At the HSE06 level, Hf₂V₃Fe(10-10) in P6₃/mmc, hexagonal (film 8.9 angstroms in thickness) shows a density of electronic states g(E) within roughly 0.2 eV on either side of the Fermi level of 0.697 states/eV per atom.
At the PBEsol level, a neutral P vacancy (site 3 of 3) in Ga₂Al₂P₃As in Pm, monoclinic (cell size N_atoms = 32) (remark: doubtful) shows a net spin magnetic moment per cell of 0.333 μ_B and a maximum local spin moment of 0.055 μ_B.